Calculated properties

| Crystal | Symmetry | Case | expt. | Method | Remark | Result |
|---|---|---|---|---|---|---|
| nickel hydrazinium sulfate | #2 | - | - | the RPA on the spins' coupling (on r2SCAN+U's orbitals) | too small to rank the orders | RPA energy gain of ferromagnetic over antiparallel alignment -1 meV per magnetic atom |
| Ba3MgSb2O9 | #194 | - | - | r2SCAN meta-GGA | - | formation energy -2.53 eV atom⁻¹ |
| rock-salt CaO | Fm-3m | - | shear modulus 81.4 GPa (rock salt, 298 K, Hill average of single-crystal constants, ultrasonic pulse), Young's modulus 181 GPa (polycrystal, 273 K) | r2SCAN meta-GGA | - | G 82 GPa; Young modulus 200 GPa |
| CaTh3N4 | #65 | (201) slab | - | r2SCAN+rVV10 | - | surface formation energy 1.21 J m⁻² |
| fluorite-type NbH2 | Fm-3m | - | - | r2SCAN meta-GGA | - | incompressibility 187 GPa |
| MnCo4Ga5 | P4/mmm | - | - | r2SCAN+DMFT at 600 K with a fixed double counting, paramagnetic | - | energy gap from paramagnetic DMFT 0.0 eV; largest instantaneous local magnetic moment along one axis from DMFT 2.90 μ_B; largest screened local moment along one axis from paramagnetic DMFT 2.40 μ_B |
| Cu3Al | Pmmn | (100) surface | - | r2SCAN meta-GGA | - | work function 4.89 eV |
| Gd3CuO6 | #148 | - | - | r2SCAN+U+rVV10 | - | G 44 GPa; Young modulus 120 GPa |